Task: estimate the r2SCAN+rVV10 result for Te [P6₃mc].
Answer: calculated bandgap 0.25 eV
In the lab, Te (hexagonal) shows a band gap of 0.32 eV (300 K, direct).

Q: What does r2SCAN+rVV10 give for AuGaTe₄ [C2/m]?
A: The resistivity × MFP, worst axis is 67.2 ×10⁻¹⁶ Ω m².